Relaxed structures from a DFT study of V on Si's site at the perfect screw dislocation in SiC (F-43m)

They can include metastable forms and reference structures, such as a clean host or a free molecule. Learned potentials proposed many of the starting structures, and made any amorphous part.

The defect in the dipole's cell (C288Si287V, net moment 1 μB), relaxed in r2SCAN:
576
Lattice="16.3671 -15.1168 1.5399 15.8743 15.1168 -1.5401 0 0 12.3218" pbc="T T T"
Si 23.157 7.871 -0.746
C 10.639 7.189 -0.568
C 21.367 7.275 -0.587
Si 10.642 5.306 -0.519
Si 12.42 7.831 -0.464
Si 19.552 10.426 -0.458
C 14.236 4.709 -0.383
C 19.583 4.759 -0.438
Si 16.011 5.358 -0.376
C 16.002 7.246 -0.4
Si 17.782 7.892 -0.437
C 12.418 9.717 -0.432
C 17.771 9.78 -0.395
Si 14.191 10.369 -0.357
Si 14.264 2.822 -0.273
C 14.172 12.254 -0.247
Si 15.935 12.911 -0.219
C 10.924 -0.392 0.049
Si 31.341 0.309 0.021
Si 23.101 0.418 -0.031
C 15.88 14.797 -0.026
Si 4.423 0.37 0.069
C 19.771 -2.812 0.31
Si 10.878 -2.281 0.297
C 4.374 2.25 0.298
Si 27.686 2.782 0.325
Si 21.544 -2.158 0.368
C 25.906 2.118 0.414
C 9.129 -2.99 0.524
Si 6.147 2.869 0.504
Si 9.097 -4.818 0.602
C 6.142 4.755 0.583
C 23.399 -5.345 0.669
Si 24.064 5.346 0.695
C 24.068 7.232 0.74
C 7.287 -5.362 0.842
Si 7.936 5.34 0.815
C 7.94 7.229 0.771
Si 25.184 -4.742 0.913
C 22.261 4.783 0.922
Si 9.734 7.829 0.927
C 25.165 -2.819 0.992
Si 22.258 2.923 0.998
Si 20.466 7.906 0.988
C 20.461 9.797 1.036
Si 5.423 -2.136 1.146
C 8.271 -0.461 1.122
C 9.805 2.145 1.075
C 11.551 4.684 1.067
Si 13.331 5.327 1.132
Si 18.686 5.382 1.111
C 13.32 7.214 1.092
C 18.682 7.269 1.086
Si 15.098 7.861 1.132
Si 11.516 10.344 1.094
C 3.65 -2.799 1.203
Si 26.953 -2.251 1.217
C 20.493 2.249 1.212
Si 11.576 2.796 1.178
C 16.911 4.734 1.172
C 15.088 9.748 1.173
Si 16.864 10.397 1.172
C 15.165 2.193 1.305
Si 16.932 2.847 1.28
C 16.836 12.284 1.286
C 26.851 -0.374 1.459
C 18.752 -0.296 1.533
Si 9.948 0.266 1.463
Si 15.226 0.306 1.51
Si 28.654 0.282 1.548
Si 20.486 0.358 1.45
C 13.474 -0.351 1.557
C 5.318 -0.256 1.577
Si 1.752 0.34 1.55
C 15.41 -12.921 1.749
Si 13.52 -2.237 1.748
Si 17.176 -12.266 1.772
C 17.084 -2.835 1.767
Si 18.849 -2.178 1.783
C 28.6 2.163 1.811
Si 3.474 2.876 1.841
C 17.154 -10.379 1.879
Si 13.575 -9.794 1.916
Si 18.929 -9.733 1.941
Si 15.345 -7.258 1.919
C 15.336 -5.371 1.883
Si 17.111 -4.721 1.881
C 11.756 -2.889 1.853
C 11.792 -10.442 1.981
C 13.567 -7.906 1.955
C 18.924 -7.846 1.967
C 20.705 -5.318 2.016
Si 11.765 -4.773 1.958
Si 8.182 -2.249 2.01
Si 9.986 -7.286 2.122
Si 20.706 -7.207 2.064
C 9.987 -5.407 2.122
Si 22.496 -4.695 2.146
C 22.505 -2.793 2.052
Si 6.998 0.445 2.106
C 7.053 2.309 2.097
Si 24.98 2.804 2.097
C 24.98 4.695 2.162
Si 23.158 7.879 2.333
Si 6.378 -4.696 2.445
C 8.856 4.698 2.429
C 26.104 -5.408 2.469
C 6.386 -2.794 2.54
Si 23.118 0.445 2.486
C 23.174 2.308 2.495
Si 8.858 2.805 2.494
Si 21.364 5.393 2.503
C 10.632 7.206 2.512
C 21.366 7.276 2.494
Si 24.301 -2.249 2.582
C 19.584 4.759 2.642
Si 10.643 5.316 2.561
Si 12.416 7.837 2.613
Si 17.778 7.887 2.641
C 12.41 9.724 2.648
Si 19.549 10.419 2.622
C 27.874 -2.888 2.74
C 14.231 4.702 2.698
Si 16.008 5.35 2.702
C 15.998 7.239 2.662
C 17.768 9.775 2.685
Si 14.187 10.37 2.72
Si 2.728 -2.176 2.809
Si 29.638 -2.234 2.847
C 12.481 2.159 2.781
C 17.833 2.22 2.838
Si 14.255 2.813 2.809
Si 19.597 2.874 2.75
C 14.163 12.257 2.832
Si 15.93 12.912 2.863
C 21.438 -0.257 3.015
C 29.593 -0.349 3.036
Si 12.535 0.278 3.046
Si 17.875 0.335 3.04
C 10.732 -0.376 3.134
C 2.63 -0.293 3.058
C 16.128 -0.323 3.078
Si 26.068 0.267 3.13
Si 31.346 0.308 3.082
Si 4.365 0.359 3.142
C 15.866 14.798 3.059
C 18.076 -12.891 3.29
Si 14.501 -12.3 3.323
C 14.421 -2.867 3.303
Si 16.183 -2.209 3.272
C 14.477 -10.412 3.432
Si 16.254 -9.762 3.428
C 18.016 -5.338 3.449
Si 14.44 -4.752 3.415
C 19.77 -2.8 3.39
Si 10.835 -2.252 3.377
Si 21.542 -2.137 3.447
C 4.371 2.25 3.379
Si 27.696 2.797 3.415
C 19.827 -10.357 3.488
C 16.245 -7.874 3.46
Si 12.671 -7.285 3.513
Si 18.024 -7.227 3.49
C 12.667 -5.401 3.484
Si 19.796 -4.692 3.511
C 24.391 -0.461 3.471
C 25.925 2.145 3.517
Si 10.894 -9.808 3.568
Si 21.606 -9.726 3.628
C 10.891 -7.926 3.617
C 21.604 -7.845 3.636
C 9.047 -2.82 3.6
Si 6.135 2.923 3.594
C 23.403 -5.362 3.749
Si 9.066 -4.744 3.679
C 6.136 4.783 3.67
Si 23.395 -7.247 3.795
Si 24.059 5.34 3.774
C 24.064 7.229 3.816
C 7.281 -5.346 3.923
Si 7.938 5.346 3.897
C 7.936 7.233 3.851
Si 25.213 -4.818 3.989
C 22.264 4.755 4.008
Si 9.727 7.829 4.021
C 25.247 -2.99 4.068
Si 22.268 2.869 4.088
C 11.544 4.673 4.146
Si 20.463 7.904 4.067
C 20.455 9.79 4.118
Si 5.423 -2.159 4.223
C 9.784 2.116 4.177
C 16.911 4.72 4.245
Si 13.326 5.321 4.212
Si 18.683 5.378 4.19
C 13.315 7.21 4.166
C 18.683 7.266 4.162
Si 15.095 7.859 4.197
Si 11.513 10.341 4.185
C 3.649 -2.811 4.281
Si 26.996 -2.28 4.296
C 20.495 2.248 4.294
Si 11.565 2.779 4.265
C 15.09 9.747 4.25
Si 16.866 10.398 4.251
C 15.164 2.188 4.382
Si 16.932 2.84 4.356
C 16.84 12.286 4.364
C 27.043 -0.391 4.544
Si 20.543 0.368 4.523
C 13.472 -0.357 4.605
C 5.259 -0.292 4.634
C 18.782 -0.288 4.611
Si 1.749 0.339 4.641
Si 15.221 0.302 4.572
Si 28.737 0.28 4.63
Si 6.978 0.417 4.623
Si 9.901 0.24 4.721
C 15.41 -12.923 4.826
Si 13.515 -2.241 4.816
Si 17.176 -12.268 4.851
C 11.751 -2.896 4.909
C 17.087 -2.831 4.851
Si 18.854 -2.171 4.866
C 28.62 2.164 4.89
Si 3.473 2.875 4.925
C 17.154 -10.381 4.958
Si 13.577 -9.789 4.999
Si 18.929 -9.736 5.02
C 13.569 -7.903 5.038
C 18.923 -7.85 5.047
Si 15.347 -7.256 5.001
C 15.338 -5.369 4.966
Si 11.763 -4.779 5.026
Si 17.113 -4.719 4.964
C 11.798 -10.432 5.067
Si 20.705 -7.215 5.142
C 20.699 -5.329 5.094
C 22.487 -2.822 5.111
C 24.384 -0.471 5.146
Si 9.984 -7.29 5.184
C 9.983 -5.41 5.171
Si 22.487 -4.71 5.219
C 7.04 2.239 5.155
Si 24.96 2.799 5.18
C 24.97 4.693 5.244
Si 8.175 -2.302 5.267
Si 23.155 7.87 5.414
Si 6.368 -4.71 5.533
Si 24.294 -2.301 5.486
C 8.845 4.688 5.507
C 26.101 -5.407 5.58
C 6.368 -2.822 5.642
C 8.263 -0.472 5.607
C 23.163 2.241 5.598
Si 8.836 2.795 5.573
Si 10.636 5.302 5.64
Si 21.36 5.395 5.574
C 10.621 7.187 5.582
C 21.362 7.275 5.57
C 19.581 4.759 5.723
C 16.027 7.207 5.689
Si 12.399 7.829 5.682
Si 17.786 7.891 5.719
C 12.416 9.716 5.727
Si 19.554 10.426 5.702
C 27.87 -2.893 5.843
Si 19.594 2.874 5.828
C 14.233 4.699 5.777
Si 16.013 5.336 5.778
C 17.772 9.78 5.766
Si 14.189 10.366 5.799
Si 2.733 -2.17 5.888
Si 29.633 -2.237 5.938
C 12.497 2.159 5.862
C 17.828 2.222 5.92
Si 14.261 2.815 5.887
C 14.172 12.256 5.91
Si 15.937 12.912 5.943
Si 26.021 0.242 6.033
C 29.592 -0.352 6.149
C 2.66 -0.286 6.142
C 21.38 -0.291 6.119
Si 12.617 0.275 6.123
Si 17.87 0.337 6.112
Si 23.1 0.418 6.13
C 15.88 14.798 6.135
C 10.922 -0.395 6.21
C 16.113 -0.322 6.155
Si 31.342 0.307 6.181
Si 4.422 0.369 6.23
C 18.073 -12.891 6.372
Si 14.509 -12.295 6.404
C 14.41 -2.862 6.383
Si 16.176 -2.207 6.351
C 14.482 -10.41 6.513
Si 16.256 -9.761 6.508
C 16.246 -7.874 6.541
C 18.015 -5.341 6.529
Si 14.435 -4.749 6.495
C 19.77 -2.811 6.472
Si 10.877 -2.283 6.457
Si 21.544 -2.158 6.53
C 4.373 2.249 6.459
Si 27.686 2.782 6.486
C 19.827 -10.356 6.57
Si 10.887 -9.804 6.649
Si 12.666 -7.281 6.594
Si 18.024 -7.228 6.57
C 12.658 -5.395 6.565
Si 19.795 -4.698 6.591
C 25.906 2.117 6.575
Si 21.605 -9.719 6.719
C 10.881 -7.913 6.697
C 21.606 -7.837 6.722
C 9.128 -2.992 6.684
Si 6.146 2.868 6.665
C 6.141 4.755 6.744
C 23.399 -5.346 6.829
Si 9.096 -4.819 6.763
Si 23.399 -7.238 6.878
Si 24.063 5.346 6.856
C 7.939 7.228 6.932
C 24.066 7.232 6.9
C 7.285 -5.363 7.003
Si 7.935 5.339 6.976
Si 25.185 -4.743 7.073
C 22.26 4.784 7.082
Si 9.732 7.827 7.087
Si 20.468 7.907 7.148
C 25.166 -2.82 7.153
C 9.8 2.138 7.236
Si 22.257 2.924 7.159
C 11.54 4.669 7.226
C 13.242 7.179 7.23
C 18.684 7.271 7.244
C 20.462 9.798 7.197
Si 5.423 -2.136 7.306
C 8.269 -0.464 7.283
Si 11.57 2.787 7.338
C 16.91 4.733 7.335
Si 13.32 5.309 7.291
Si 18.686 5.383 7.272
V 15.092 7.862 7.292
Si 11.517 10.343 7.255
Si 16.879 10.412 7.335
C 3.651 -2.798 7.364
Si 26.955 -2.251 7.377
C 20.492 2.25 7.374
Si 16.932 2.846 7.443
C 15.096 9.828 7.357
C 16.846 12.298 7.448
C 15.165 2.192 7.466
C 26.852 -0.375 7.619
Si 9.946 0.262 7.623
Si 20.486 0.359 7.612
C 13.473 -0.352 7.718
C 5.318 -0.256 7.738
C 18.751 -0.294 7.695
Si 1.752 0.341 7.712
Si 15.226 0.305 7.671
Si 28.655 0.281 7.708
C 15.41 -12.922 7.91
Si 17.176 -12.266 7.933
C 17.083 -2.835 7.929
Si 13.519 -2.237 7.909
Si 18.849 -2.177 7.945
C 17.154 -10.379 8.039
C 15.336 -5.371 8.044
Si 17.111 -4.721 8.042
C 11.755 -2.889 8.014
C 28.601 2.163 7.971
Si 3.474 2.876 8.002
C 11.792 -10.442 8.142
Si 13.574 -9.794 8.077
Si 18.929 -9.733 8.102
C 13.566 -7.906 8.116
C 18.924 -7.846 8.128
Si 15.345 -7.258 8.08
Si 11.765 -4.774 8.119
Si 20.707 -7.208 8.225
C 20.705 -5.318 8.177
C 22.506 -2.794 8.213
Si 8.182 -2.251 8.171
Si 9.985 -7.287 8.283
C 9.986 -5.408 8.283
Si 22.497 -4.695 8.308
Si 6.998 0.445 8.267
C 7.052 2.309 8.258
Si 24.98 2.804 8.258
C 24.98 4.695 8.323
Si 23.158 7.879 8.494
C 26.105 -5.409 8.63
Si 6.379 -4.695 8.606
Si 23.119 0.444 8.646
C 8.856 4.697 8.59
C 6.387 -2.794 8.701
Si 24.302 -2.249 8.743
C 23.174 2.308 8.656
Si 8.858 2.804 8.655
Si 10.642 5.313 8.722
Si 21.363 5.394 8.664
C 10.629 7.205 8.677
C 21.366 7.278 8.656
C 19.583 4.761 8.804
Si 12.415 7.838 8.778
Si 17.8 7.894 8.81
C 12.41 9.725 8.811
C 17.777 9.782 8.848
Si 19.555 10.424 8.784
C 27.875 -2.888 8.901
C 12.481 2.158 8.942
Si 19.596 2.876 8.912
C 14.231 4.702 8.859
Si 16.01 5.35 8.867
C 16.044 7.234 8.893
Si 14.181 10.389 8.896
Si 2.734 -2.168 8.97
Si 29.638 -2.233 9.009
C 17.831 2.224 9.003
Si 14.256 2.813 8.97
C 14.159 12.273 9.003
Si 15.931 12.917 9.026
C 2.633 -0.287 9.219
C 16.127 -0.322 9.239
C 21.438 -0.257 9.176
C 29.594 -0.348 9.196
Si 12.535 0.277 9.207
Si 17.874 0.338 9.203
Si 31.346 0.309 9.243
C 15.867 14.802 9.22
C 10.731 -0.377 9.295
Si 26.068 0.266 9.291
Si 4.367 0.363 9.303
Si 16.183 -2.208 9.434
C 18.076 -12.89 9.451
Si 14.501 -12.3 9.483
C 14.42 -2.866 9.465
Si 10.835 -2.252 9.538
C 4.372 2.253 9.54
C 14.477 -10.412 9.593
C 19.827 -10.357 9.649
Si 16.254 -9.762 9.588
C 16.245 -7.874 9.621
C 12.667 -5.401 9.645
C 18.016 -5.338 9.609
Si 14.44 -4.751 9.576
C 19.77 -2.8 9.551
Si 21.542 -2.137 9.608
C 24.392 -0.462 9.631
Si 27.697 2.796 9.576
Si 10.894 -9.808 9.729
Si 12.67 -7.285 9.674
Si 18.024 -7.227 9.651
Si 19.796 -4.692 9.672
C 25.926 2.145 9.678
Si 21.606 -9.726 9.789
C 10.89 -7.925 9.777
C 21.605 -7.845 9.798
Si 9.067 -4.743 9.84
C 9.047 -2.82 9.761
Si 6.136 2.925 9.756
C 6.137 4.785 9.832
C 23.404 -5.363 9.91
Si 24.059 5.34 9.935
Si 23.397 -7.247 9.958
C 7.94 7.233 10.016
C 24.065 7.229 9.977
C 7.282 -5.345 10.084
Si 7.939 5.346 10.059
Si 25.214 -4.819 10.15
C 25.248 -2.991 10.229
Si 22.268 2.869 10.248
C 22.264 4.755 10.169
Si 9.733 7.83 10.189
Si 20.469 7.907 10.234
C 9.785 2.117 10.338
C 11.546 4.675 10.307
C 13.32 7.212 10.332
C 18.694 7.27 10.334
C 20.458 9.793 10.28
Si 11.513 10.341 10.349
C 3.654 -2.806 10.443
Si 5.426 -2.156 10.385
Si 11.566 2.781 10.426
C 16.911 4.732 10.417
Si 13.329 5.323 10.373
Si 18.687 5.383 10.354
Si 15.099 7.864 10.386
C 15.09 9.753 10.417
Si 16.868 10.401 10.413
Si 26.997 -2.28 10.457
C 15.165 2.192 10.544
C 20.495 2.249 10.454
Si 16.932 2.846 10.522
C 16.841 12.289 10.525
C 27.044 -0.392 10.704
Si 15.222 0.305 10.734
Si 20.544 0.369 10.684
C 13.472 -0.355 10.766
C 5.261 -0.289 10.795
C 18.782 -0.287 10.772
Si 1.75 0.342 10.803
Si 28.738 0.28 10.792
Si 6.981 0.419 10.784
Si 9.902 0.241 10.882
C 15.41 -12.921 10.987
Si 17.176 -12.267 11.011
C 17.087 -2.831 11.012
Si 13.515 -2.24 10.977
Si 18.854 -2.171 11.026
C 17.154 -10.38 11.119
C 15.338 -5.369 11.126
Si 17.113 -4.718 11.124
C 11.751 -2.895 11.071
C 28.62 2.164 11.051
Si 3.474 2.877 11.086
C 11.799 -10.432 11.227
Si 13.577 -9.789 11.16
Si 18.929 -9.735 11.181
C 13.569 -7.902 11.199
C 18.923 -7.849 11.208
Si 15.347 -7.256 11.162
Si 11.763 -4.778 11.187
Si 9.984 -7.289 11.345
Si 20.705 -7.215 11.303
C 9.983 -5.409 11.332
C 20.699 -5.329 11.255
C 22.487 -2.822 11.271
C 24.384 -0.471 11.306
C 7.043 2.241 11.316
Si 24.96 2.799 11.34
Si 22.487 -4.71 11.379
Si 8.176 -2.3 11.429
C 24.97 4.693 11.405
Si 24.294 -2.301 11.646
C 26.101 -5.407 11.743
Si 6.37 -4.708 11.695
Si 8.839 2.798 11.734
C 8.849 4.691 11.669
Si 21.362 5.396 11.736
C 6.369 -2.82 11.804
C 8.265 -0.47 11.769
C 23.164 2.241 11.758
C 27.87 -2.893 12.007
Si 2.734 -2.168 12.049
C 12.5 2.164 12.024
Si 19.595 2.874 11.989
Si 29.632 -2.231 12.105
C 17.829 2.223 12.082
Si 26.021 0.242 12.193
C 2.661 -0.285 12.303
C 16.114 -0.321 12.316
C 21.381 -0.291 12.279
C 29.59 -0.348 12.313
Si 12.618 0.279 12.285
Si 17.871 0.337 12.273
C 18.074 -12.889 12.533
C 14.411 -2.862 12.544
Si 16.177 -2.206 12.512
Si 14.509 -12.295 12.565
C 14.482 -10.409 12.673
C 19.827 -10.355 12.731
Si 16.256 -9.76 12.669
C 16.246 -7.874 12.702
Si 18.024 -7.228 12.731
C 12.658 -5.394 12.725
C 18.016 -5.341 12.69
Si 14.435 -4.749 12.656
Si 10.887 -9.804 12.81
Si 12.666 -7.281 12.755
Si 19.795 -4.698 12.752
Si 21.606 -9.718 12.88
C 10.882 -7.913 12.858
C 21.606 -7.837 12.883
Si 23.399 -7.237 13.04
